C5H4N2O5Sr (P2_1/c)
functional: r2SCAN+rVV10
mean atoms-in-molecules (AIM) basin volume for Sr: 16.4 Å³
mean atoms-in-molecules (AIM) basin volume for C: 7.0 Å³
mean atoms-in-molecules (AIM) basin volume for O: 15.1 Å³
mean atoms-in-molecules (AIM) basin volume for N: 13.0 Å³
mean atoms-in-molecules (AIM) basin volume for H: 3.1 Å³

RhPt2Al3 (P4/mmm)
functional: r2SCAN meta-GGA
mean atoms-in-molecules (AIM) basin volume for Rh: 21.9 Å³
mean atoms-in-molecules (AIM) basin volume for Pt: 23.5 Å³
mean atoms-in-molecules (AIM) basin volume for Al: 5.1 Å³

Cr4OF11 (P1)
functional: r2SCAN+U
mean atoms-in-molecules (AIM) basin volume for Cr: 7.3 Å³
mean atoms-in-molecules (AIM) basin volume for O: 13.3 Å³
mean atoms-in-molecules (AIM) basin volume for F: 12.7 Å³

Y4Fe4Al (C2/m)
functional: r2SCAN meta-GGA
mean atoms-in-molecules (AIM) basin volume for Y: 17.8 Å³
mean atoms-in-molecules (AIM) basin volume for Fe: 24.8 Å³
mean atoms-in-molecules (AIM) basin volume for Al: 18.2 Å³

PdPtAuZn (P4mm)
functional: r2SCAN meta-GGA
mean atoms-in-molecules (AIM) basin volume for Pd: 15.7 Å³
mean atoms-in-molecules (AIM) basin volume for Pt: 17.5 Å³
mean atoms-in-molecules (AIM) basin volume for Au: 17.2 Å³
mean atoms-in-molecules (AIM) basin volume for Zn: 10.2 Å³

K2Co(NO2)2Cl2 (P-1)
functional: r2SCAN+U
mean atoms-in-molecules (AIM) basin volume for K: 20.5 Å³
mean atoms-in-molecules (AIM) basin volume for Co: 9.9 Å³
mean atoms-in-molecules (AIM) basin volume for N: 8.8 Å³
mean atoms-in-molecules (AIM) basin volume for Cl: 32.5 Å³
mean atoms-in-molecules (AIM) basin volume for O: 15.3 Å³

Sr3YZn4 (P4/mmm)
functional: r2SCAN meta-GGA
mean atoms-in-molecules (AIM) basin volume for Sr: 21.8 Å³
mean atoms-in-molecules (AIM) basin volume for Y: 18.5 Å³
mean atoms-in-molecules (AIM) basin volume for Zn: 33.7 Å³

K3Mn4F12 (Im-3m)
functional: r2SCAN+U
mean atoms-in-molecules (AIM) basin volume for K: 17.9 Å³
mean atoms-in-molecules (AIM) basin volume for Mn: 9.1 Å³
mean atoms-in-molecules (AIM) basin volume for F: 14.8 Å³